First-principles data

r²SCAN predicts that NiAu5Zn6 in Immm has a nearest neighbours (Ni–Zn) of 2.54 Å and a nearest neighbours (Au–Zn) of 2.63 Å. r²SCAN gives Ni3AgSb8 in R-3 a formation energy of -0.1 eV per atom. r²SCAN gives LaMg3Rh8 in R3m a shear modulus of 47.0 GPa, a Young's modulus of 128 GPa, a Poisson ratio of 0.36, a density of 8.56 g/cm³, a hydrostatic bulk modulus of 155 GPa and a universal anisotropy index of 0.94. r2SCAN+rVV10 gives La8Bi3Te4Se in R-3m a mean Bader basin volume (La) of 24.9 Å³, a mean Bader basin volume (Bi) of 45.3 Å³, a mean Bader basin volume (Te) of 43.5 Å³ and a mean Bader basin volume (Se) of 36.0 Å³. r²SCAN gives Zr4PdCu3 in Pmm2 a mean Bader basin volume (Zr) of 16.0 Å³, a mean Bader basin volume (Pd) of 22.8 Å³ and a mean Bader basin volume (Cu) of 18.9 Å³. r²SCAN gives Cu5Au4 in P-1 a mean Bader charge (Cu) of 0.28 e and a mean Bader charge (Au) of -0.34 e. r²SCAN predicts that RhPt3Ga2 in Pmc21 has a nearest neighbours (Pt–Ga) of 2.52 Å and a nearest neighbours (Rh–Ga) of 2.54 Å. r²SCAN gives V2Au in C2/m a nearest neighbours (V–V) of 2.54 Å and a nearest neighbours (V–Au) of 2.74 Å. r2SCAN+U gives ZnNi2O3(O2) in C2/m a shear modulus of 23.6 GPa, a Young's modulus of 60.5 GPa, a Poisson ratio of 0.28, a density of 4.22 g/cm³, a hydrostatic bulk modulus of 18.2 GPa and a universal anisotropy index of 14. r2SCAN+U shifted to the HSE06 gap gives CaCr2F10 in C2 an onset of direct absorption at 1 per μm of 3.51 eV, a theoretical onset above band gap of 0.04 eV, an onset of direct absorption at 10 per μm of 5.30 eV, a direct absorption at 589 nm of 0.00 per μm and an efficiency of an ideal solar cell 0.5 μm thick by direct absorption of 0.5 %. r2SCAN+rVV10 shifted to the HSE06 gap gives C18H8F16I2N4 in P-1 a refractive index at long wavelengths of 1.72, an electronic permittivity of 2.95, a refractive index at 589 nm of 1.77, a birefringence at long wavelengths of 0.409, a birefringence at 589 nm of 0.483 and a Abbe number of 17. r2SCAN shifted to the HSE06 gap predicts that CsTlRuF6 in Imm2 has a theoretical onset above band gap of 0.05 eV, an onset of direct absorption at 10 per μm of 6.46 eV, a direct absorption at 589 nm of 0.00 per μm and an efficiency of an ideal solar cell 0.5 μm thick by direct absorption of 2.9 %.